Calculated properties

r²SCAN predicts that Pt at the Cu position in Pd5AuCu2 (I4/mmm) (1 out of 8) has a substitution energy E_sub of 0.15 eV.
HSE predicts that AgZnCdTlS4 (I-4) has an E_form of -0.52 eV per atom.
DFT-LDA predicts that a neutral Pb monovacancy (next to 6 Te) in Pb4CdSTe4 (C2/m) (30-atom supercell) (remark: doubtful) has a total spin magnetic moment of the cell of 0.011 μ_B.
r²SCAN predicts that a (101)-oriented surface of Sc5AuCu4 (P4/mmm) (12.7 Å thin film) has a mean nearest-neighbour distance of 2.724 angstrom, an extent of the slab's atomic coordinates along the surface normal of 11.99 angstrom and a shortest interatomic distance of 2.549 angstrom.